First-principles data

Within r²SCAN ΔSCF on r²SCAN+rVV10 geometries, an S atom (bonded to 2 H, and to Si of the surface) of intact adsorbed H2S on clean β-Si3N4(10-10) slab (adsorbed at a surface density of 0.76 × 10¹⁴ per cm²) (remark: its lab check passed, but had no case like this; less sure, as electrons probably drifted into a level that the hole pulls down) is found to have a S 2p3/2 BE (vs. E_vac of the adsorbate-free surface, one-point calibration to experiment) of 172.05 eV.

An S atom (in SH; bonded to H, and to Hf of the surface; accepting 2 H bonds from O) of reacted H2S (split into SH (on Hf) and H (on O)) on (-111) face of monoclinic-phase HfO2 hydroxylated to 2.3 terminal and 2.3 bridging OH nm⁻² with 2.3 coadsorbed H2O nm⁻² (adsorbed at a surface density of 0.76 × 10¹⁴ per cm²) was studied in r²SCAN ΔSCF on r²SCAN+rVV10 geometries (remark: its lab check passed, but had no case like this; other products may be lower), where its S 2p3/2 BE (vs. E_vac of the adsorbate-free surface, one-point calibration to experiment) equals 166.33 eV.

Within HSE06 ΔSCF, an added S atom (bonded to 1 Ga at 2.28 Å and 1 In at 2.46 Å with an angle of 110°; 1.0 Å into the In0.5Ga0.5As from the interface) at an As dangling bond (backed by one As, one Ga and one In) with S in place of the As (charge -2; 1.0 Å into the In0.5Ga0.5As from the interface) in a stack of Al2O3 on As-terminated In0.5Ga0.5As(001) (remark: atoms' shifts narrowly missed their lab check; one small model of the interface; the alloy is an ordered stand-in; includes a wider rearrangement of the stack) is found to have a sulfur 2p3/2 core-electron binding energy (ref. In0.5Ga0.5As VBM, single-line experimental calibration) of 160.00 eV.

Within r²SCAN ΔSCF on r²SCAN+rVV10 geometries, an S atom (in SH; bonded to H, and to Ga of the surface) of the adsorbed product of the step H2S → SH* + H* (H2S dissociates at a bond to H) on bare, unpassivated (110) GaAs (adsorbed at a surface density of 0.74 × 10¹⁴ per cm²) (remark: its lab check passed, but had no case like this; the product may have lower forms) is found to have a S 2p3/2 BE (vs. E_vac of the adsorbate-free surface, one-point calibration to experiment) of 166.32 eV.

Within RPBE ΔSCF on r²SCAN+rVV10 geometries, an S atom (bonded to 2 C, and to 2 Cu of the surface) of intact adsorbed Et2S on bare Cu(111) (coverage 1.14 per nm²) (remark: its lab check passed, but had no case like this) is found to have a S 2p3/2 binding energy (referenced to the Fermi level, calibrated to one measured line) of 163.69 eV.

An S atom (bonded to 4 F, and to 2 Si of the surface) of intact adsorbed SF4 on clean NiSi(010) slab (Miller indices referred to the Pnma cell with b shortest) (adsorbed at a surface density of 0.89 × 10¹⁴ per cm²) was studied in r²SCAN ΔSCF on r²SCAN+rVV10 geometries (remark: its lab check passed, but had no case like this; the thin slab distorts; the surface is metastable, as it has a lower form; at best metastable, as a reacted form is lower), where its S 2p3/2 binding energy (referenced to the Fermi level, calibrated to one measured line) equals 166.96 eV.